First-principles data

LAK run on SnBiSbTe₄, 2D form (remark: doubtful) finished: ionization potential = 4.98 eV
PBEsol run on cubic silver niobate finished: mass density = 6.716 g/cm3, average nearest-neighbor distance = 2.137 angstrom, lattice constant a = 3.947 angstrom, avg. NN distance at the Nb site (6 neighbors) = 1.974 angstrom [measured: a = 3.96 Å (cubic Pm-3m, 903 K); AgNbO3 (phase not stated): density 6.8 g/cm³ (theoretical (X-ray) density)]
vdW-DF-cx run on Al₃NPAs (space group P3m1) finished: calculated bandgap energy = 0.00 eV
PBE run on ZnS (zinc sulfide) (space group P6₃mc) finished: electron effective mass = 0.18 m_0 [measured: ZnS (hexagonal (C6v)): electron mass 0.28 m_e (single crystal)]
PBE run on Sc2GaAlN4 (space group Cm), -4.5% biaxial strain in the (001) plane finished: lattice constant a = 9.769 angstrom, lattice constant b = 2.945 angstrom, lattice constant c = 5.705 angstrom, mass density = 4.928 g/cm3, average nearest-neighbor distance = 2.038 angstrom, distance from nitrogen to the closest atom in its first coordination shell = 1.963 angstrom
PET-OMAD-S (machine-learned potential) run on ZrSi₂O₆ (space group C222), at 3 GPa finished: cell volume per atom = 16.6 Å^3/atom
PET-MAD-S 1.6 (machine-learned potential) run on LiCu3In2 (space group P-3m1) finished: C44 = 22.43 GPa
rev-vdW-DF2 run on VSn₂S₅Se (space group P3m1), -2.4% uniaxial strain along [1-100] finished: cell volume per atom = 21.5 Å^3/atom